## silicon-I, Rh_Si defect, charge 0, spin 1/2, about C3v symmetry, nucleus: Rh with 4 Si at 2.30 to 2.34 Å, part of the defect, 2.34 Å from the atom with the most spin
HSE06 results
remark: sensitive to the k-mesh
net spin on the atom (in its Voronoi cell): 0.238 electrons
net p spin on the atom (in its PAW sphere): 0.048 electrons
net d spin on the atom (in its PAW sphere): 0.092 electrons

## low quartz (silica), Cr_Si defect, charge -2, spin 2, about C2 symmetry, nucleus: Cr with 4 O at 1.97 to 1.98 Å, part of the defect and with the most spin
HSE06 results
net spin on the atom (in its Voronoi cell): 3.679 electrons
net s spin on the atom (in its PAW sphere): 0.045 electrons
net p spin on the atom (in its PAW sphere): 0.039 electrons
net d spin on the atom (in its PAW sphere): 3.523 electrons

## 3C-SiC (space group F-43m), vacancy of Si next to interstitial H, 3C polytype, charge -1, spin 1, about C3v symmetry, nucleus: Si with 4 C at 1.83 to 1.91 Å, 1.83 Å from the atom with the most spin, mean of 6 alike
PBEsol on HSE06 geometries results
net spin on the atom (in its Voronoi cell): 0.013 electrons

## diamond-cubic germanium, V_Ge–B_Ge center, at the measured lattice, charge 0, spin 1/2, about Cs symmetry, nucleus: Ge with 4 Ge at 2.45 to 2.46 Å, 6.26 Å from the atom with the most spin, mean of 2 alike
HSE06 results
remark: sensitive to the k-mesh
net spin on the atom (in its Voronoi cell): 0.019 electrons
net s spin on the atom (in its PAW sphere): 0.002 electrons
net p spin on the atom (in its PAW sphere): 0.009 electrons

## disilicon dinitride oxide (Si2N2O) (space group Cmc21), Al_Si defect, charge +1, spin 1, about C1 symmetry, nucleus: Al with 1 O at 1.67 Å and 3 N at 1.79 to 1.90 Å, part of the defect, 1.88 Å from the atom with the most spin
r2SCAN on HSE06 geometries results
net spin on the atom (in its Voronoi cell): -0.011 electrons

## monoclinic hafnium oxide, H_i–Al_Hf center, charge +1, spin 1/2, about C1 symmetry, nucleus: Hf with 7 O at 2.01 to 2.29 Å, 2.13 Å from the atom with the most spin
PBEsol on HSE06 geometries results
remark: a lower, rearranged state exists
net spin on the atom (in its Voronoi cell): -0.009 electrons

## zinc-blende SiGe (space group F-43m), F_i–V_Ge center, an ordered alloy, charge -2, spin 1/2, about Cs symmetry, nucleus: Si with 1 F at 1.62 Å and 3 Si at 2.33 to 2.34 Å, part of the defect, 4.12 Å from the atom with the most spin
PBEsol on HSE06 geometries results
net spin on the atom (in its Voronoi cell): 0.003 electrons

## m-zirconia, La_Zr defect, charge +2, spin 3/2, about C1 symmetry, nucleus: O with 3 Zr at 2.14 to 2.20 Å, 1 La at 2.38 Å and 1 O at 2.39 Å, 2.39 Å from the atom with the most spin
r2SCAN on HSE06 geometries results
remark: a lower, rearranged state exists
net spin on the atom (in its Voronoi cell): 0.074 electrons